Q: What does DFT (r2SCAN) give for wolframite-type ScTaO₄ (011) (P2/c, monoclinic) (terminated by O over Sc)?
A: The unoccupied surface-state position below the conduction band edge is 0.13 eV and the mean in-plane tensile surface stress is 0.8 N/m.

Task: estimate the r²SCAN+U result for the (110) surface of K3FeO3 (C2/m) (ending in O over K).
Answer: unoccupied surface-state position below the conduction band edge 0.46 eV and mean in-plane tensile surface stress 0.5 N/m

Q: What does DFT (r2SCAN) give for the (001) surface of Han purple (BaCuSi₂O₆) (I4/mmm, tetragonal) (terminated by half a plane of Ba over CuO₄)?
A: The unoccupied surface-state position below the conduction band edge is 0.15 eV and the mean in-plane tensile surface stress is -0.7 N/m.

Task: estimate the DFT (r2SCAN) result for cubic PbF₂ (110) (terminated by PbF₂ over PbF₂).
Answer: unoccupied surface-state position below the conduction band edge 0.16 eV and mean in-plane tensile surface stress 0.4 N/m

Q: What does r²SCAN+rVV10 give for CsSbS₂ (100) (P2₁/c, monoclinic) (terminated by Sb over S)?
A: The unoccupied surface-state position below the conduction band edge is 0.15 eV and the mean in-plane tensile surface stress is 0.2 N/m.

Q: What does DFT (r2SCAN) give for chalcopyrite GaAlAs₂ (101) (terminated by half a plane of As over Ga, As and Al)?
A: The unoccupied surface-state position below the conduction band edge is 0.67 eV and the mean in-plane tensile surface stress is 1.9 N/m.